Calculated properties

| Formula | Symmetry | Method | Remark | Result |
|---|---|---|---|---|
| Bi2O3 | P-421c | DFT-r2SCAN | without LO-TO splitting | maximum zone-center phonon frequency (no LO-TO splitting) 634 cm^-1 |
| orthorhombic Zr₂MoO₆F₂ | Cmm2 | r2SCAN+rVV10 | - | D_calc 4.76 g/cm3; E_hull (compound itself excluded from the hull) 40 meV/atom; cohesive energy 6.56 eV per atom |